Calculated properties

- CaYAl$_{8}$ [No. 65], -1.2% [010] uniaxial strain: PBE lattice parameter along the a axis 6.032 Å, cell length b 11.30 Å, unit-cell edge length c 6.007 Å, theoretical density 2.796 g/cm^3, mean distance to the closest neighbouring atom 2.712 Å, shortest Y–neighbor distance in the first coordination shell 3.254 Å